Simulation summary

formula & symmetry & method & remark & mixing energy relative to ZrSi₂O₆ and ZrGe₂O₆ in the C222 structure [meV/atom] \\
\hline
GeO₆SiZr & P2 & MACE-MPA-0 (machine-learned potential) & doubtful: the cell and its end members may not have kept one structure & 9.91 \\